DFT results

CuAu5 (P-62m), (10-10) facet, 8.5 Å film
functional: DFT (PBEsol)
workfunction: 5.11 eV

MnIr2Te6, slab cut parallel to the (010) plane, about 8 Å thick (on the ordered crystal's own axes)
functional: BEEF-vdW
workfunction: 4.93 eV

AlPt2Y (R-3m), (11-20) facet, 4.3 Å film
functional: HSEsol
workfunction: 4.33 eV

BaSrIn (F-43m), (110) surface, 8.6 Å film
functional: mTASK
remark: doubtful: the run may have ended in a false, metastable or unconverged electronic or spin state
workfunction: 2.03 eV

In2Cu2Sb (C2/m), (100) facet, 12.9 Å film
functional: hybrid DFT (HSE06)
workfunction: 4.07 eV

InCo2U2 (P4/mbm), (100) facet, 14.6 Å film
functional: DFT (LDA)
workfunction: 3.55 eV

Ni2Ti3Zr2 (C2/m), (110) facet, 14.3 Å film
functional: hybrid DFT (HSE06)
workfunction: 3.75 eV

Ta2TiSe4 (C2/m), (110) facet, 13.1 Å film
functional: DFT (PBEsol)
workfunction: 4.39 eV

NbSiSb (P4/nmm), (100) facet, 3.6 Å film
functional: r2SCAN+SOC
workfunction: 4.39 eV

CoIr2 (C2/m), (100) facet, 18.6 Å film
functional: r2SCAN+rVV10
workfunction: 5.07 eV

RuNaRb2F6 (Fm-3m), (110) facet, 12.0 Å film
functional: DFT (PBEsol)
workfunction: 3.93 eV

Rh6CoPt2 (C2/m), (100) surface, 16.2 Å film
functional: DFT (r2SCAN)
workfunction: 4.67 eV

Cu5Mg, slab cut parallel to the (110) plane, about 10 Å thick ({311} on the underlying cubic axes), with Ag for the outermost Cu
functional: SOGGA
workfunction: 4.30 eV

In3AgLa2 (P3m1), (11-20) facet, 4.9 Å film
functional: hybrid DFT (HSE06)
workfunction: 3.67 eV

PdCaGe (P2_1/c), (010) facet, 5.7 Å film
functional: DFT (LDA)
workfunction: 3.39 eV

MgLaPd2Al (P4/nmm), (100) surface, 12.8 Å film
functional: HISS
workfunction: 3.48 eV